* MgZnTe<sub>2</sub> in No. 160: r2SCAN+rVV10 and r2SCAN largest shear thickness coupling k2 0.2 %, largest clamped film e31f 0.07 C/m², largest harvesting figure 0.06 GPa
* MgCdS2 in P-4m2: r2SCAN largest shear thickness coupling k2 4.7 %, largest clamped film e31f 0.33 C/m², largest harvesting figure 1.6 GPa
* ReTeS in No. 216: r2SCAN largest shear thickness coupling k2 0.1 %, largest clamped film e31f 0.07 C/m², largest harvesting figure 0.03 GPa
* Y2Be2GeO7 in P-421m: r2SCAN largest shear thickness coupling k2 0.6 %, largest clamped film e31f 0.27 C/m², largest harvesting figure 0.65 GPa
* Ba2In2O5 in Ima2: r2SCAN largest shear thickness coupling k2 3.2 %, largest clamped film e31f 0.73 C/m², largest harvesting figure 3.6 GPa
* Ba3SrZn2W2O12 in R3m: r2SCAN largest shear thickness coupling k2 0.4 %, largest clamped film e31f 0.34 C/m², largest harvesting figure 0.37 GPa
* ZnGaAlTeSe3 in P1: r2SCAN+rVV10 and r2SCAN largest shear thickness coupling k2 0.3 %, largest clamped film e31f 0.10 C/m², largest harvesting figure 0.11 GPa
* stannite-type Cu<sub>2</sub>ZnSnS<sub>4</sub>: r2SCAN largest shear thickness coupling k2 0.9 %, largest clamped film e31f 0.21 C/m², largest harvesting figure 0.4 GPa
* HgCd<sub>3</sub>Te<sub>4</sub> in No. 115: r2SCAN+rVV10 and r2SCAN largest shear thickness coupling k2 0.4 %, largest clamped film e31f 0.10 C/m², largest harvesting figure 0.1 GPa
* Li<sub>2</sub>Si<sub>2</sub>O<sub>5</sub> in No. 37: r2SCAN largest shear thickness coupling k2 7.3 %, largest clamped film e31f 0.55 C/m², largest harvesting figure 6.2 GPa
* PtCrSbO6 in P42nm: r2SCAN+U and PBEsol+U largest shear thickness coupling k2 0.1 %, largest clamped film e31f 0.12 C/m², largest harvesting figure 0.15 GPa
* Nd<sub>3</sub>MnGaS<sub>7</sub> in No. 173: r2SCAN and HSE06 largest shear thickness coupling k2 16.0 %, largest clamped film e31f 1.20 C/m², largest harvesting figure 7.1 GPa
* CaMgNiH<sub>4</sub> in No. 198: r2SCAN largest shear thickness coupling k2 4.0 %, largest clamped film e31f 0.56 C/m², largest harvesting figure 1.5 GPa
* SrLaAsTe in R3m: r2SCAN+rVV10 and r2SCAN largest shear thickness coupling k2 0.4 %, largest clamped film e31f 0.18 C/m², largest harvesting figure 0.23 GPa
* Cu<sub>2</sub>Ga<sub>2</sub>Te<sub>3</sub>S in No. 5: r2SCAN+rVV10 and r2SCAN largest shear thickness coupling k2 0.2 %, largest clamped film e31f 0.15 C/m², largest harvesting figure 0.2 GPa
* Li3NbO4 in I-43m: r2SCAN largest shear thickness coupling k2 0.0 %, largest clamped film e31f 0.05 C/m², largest harvesting figure 0 GPa
* Co-Cl boracite (Co<sub>3</sub>B<sub>7</sub>O<sub>13</sub>Cl) in No. 161: r2SCAN+U and HSE06 largest shear thickness coupling k2 1.1 %, largest clamped film e31f 0.37 C/m², largest harvesting figure 1.9 GPa
* ZnZrNb<sub>2</sub>O<sub>8</sub> in No. 3: r2SCAN largest shear thickness coupling k2 18.3 %, largest clamped film e31f 2.29 C/m², largest harvesting figure 13.5 GPa
* CaCu<sub>2</sub>SnS<sub>4</sub> in No. 121: r2SCAN largest shear thickness coupling k2 8.5 %, largest clamped film e31f 0.48 C/m², largest harvesting figure 2.5 GPa
* Sr2AlVO5 in Ima2: r2SCAN+U and HSE06 largest shear thickness coupling k2 2.8 %, largest clamped film e31f 0.59 C/m², largest harvesting figure 2.8 GPa
* AgInGeSe<sub>4</sub> in No. 82: r2SCAN+rVV10 and r2SCAN largest shear thickness coupling k2 2.9 %, largest clamped film e31f 0.27 C/m², largest harvesting figure 0.8 GPa
* Zn<sub>2</sub>AlO<sub>2</sub>N in No. 36: r2SCAN largest shear thickness coupling k2 6.7 %, largest clamped film e31f 1.05 C/m², largest harvesting figure 12.0 GPa
* Sr<sub>2</sub>MgAsP in No. 36: r2SCAN+rVV10 and r2SCAN largest shear thickness coupling k2 4.0 %, largest clamped film e31f 0.50 C/m², largest harvesting figure 2.1 GPa
* YCr<sub>3</sub>(BO<sub>3</sub>)<sub>4</sub> in No. 155: r2SCAN+U and HSE06 largest shear thickness coupling k2 7.3 %, largest clamped film e31f 1.12 C/m², largest harvesting figure 14.2 GPa
* ZnS in No. 186: r2SCAN largest shear thickness coupling k2 0.3 %, largest clamped film e31f 0.14 C/m², largest harvesting figure 0.3 GPa
* Er3BeCrS7 in P63: r2SCAN and PBEsol+U largest shear thickness coupling k2 1.1 %, largest clamped film e31f 0.51 C/m², largest harvesting figure 1.8 GPa
* ZnBe<sub>3</sub>O<sub>4</sub> in No. 121: r2SCAN largest shear thickness coupling k2 0.7 %, largest clamped film e31f 0.30 C/m², largest harvesting figure 1.3 GPa
* orthorhombic Cu2ZnGeS4: r2SCAN largest shear thickness coupling k2 0.3 %, largest clamped film e31f 0.17 C/m², largest harvesting figure 0.3 GPa
* w-BAs: r2SCAN largest shear thickness coupling k2 0.3 %, largest clamped film e31f 0.21 C/m², largest harvesting figure 0.57 GPa
* Sn<sub>2</sub>P<sub>2</sub>Se<sub>6</sub> in No. 7: r2SCAN+rVV10 and r2SCAN largest shear thickness coupling k2 7.1 %, largest clamped film e31f 0.57 C/m², largest harvesting figure 1.0 GPa
* Cu<sub>2</sub>GaAlS<sub>4</sub> in No. 121: r2SCAN largest shear thickness coupling k2 0.2 %, largest clamped film e31f 0.09 C/m², largest harvesting figure 0.1 GPa
* Cu2MoS4 in P-42m: r2SCAN+rVV10 and r2SCAN largest shear thickness coupling k2 0.4 %, largest clamped film e31f 0.11 C/m², largest harvesting figure 0.23 GPa